DFT results

We ran r2SCAN with HSE06 band edges on the point defect Pt$_\text{Ta}$ in ferroelectric LiTaO$_3$ (with the pure elements as reservoirs) (remark: not checked against measurements) and found that its formation energy with Fermi level in mid gap is 9.50 eV and its most stable charge with Fermi level in mid gap is -1 e.